formula; system; functional; remark; result
α-cristobalite SiO2(101) surface with 4.9 single silanol groups per nm²; "band of the Si-O stretch of OH bonded to Si (mixed with the bend of OH bonded to Si; motion of the slab's own bonds; 10 modes per cell) at the reacting site before the step O-H* + MoOCl4 → O-MoOCl3* + HCl, 1.6 nm² surface cell"; rev-vdW-DF2; -; average bond length for the stretching mode 1.645 Å
hydroxylated (-111) surface of monoclinic HfO2 with 2.3 terminal and 2.3 bridging OH groups per nm²; "C atom (in C10H24N3W; bonded to 3 H and N; one of 2 alike) of the adsorbed product of the step O-H* + W(NtBu)2(NMe2)2 → O-W(NtBu)2(NMe2)* + HNMe2, coverage 0.76 × 10¹⁴ cm⁻²"; r2SCAN on r2SCAN+rVV10 geometries; the product may have lower forms; "ground-state q_Bader(C) 0.20 e; net Bader charge of the core-ionized carbon atom, core-hole charge included -0.82 e; Bader electrons gained by the adsorbate upon core-hole creation (overestimates the charge transfer) 0.17; difference between the highest and lowest initial-state C 1s shifts of like atoms 0.27 eV"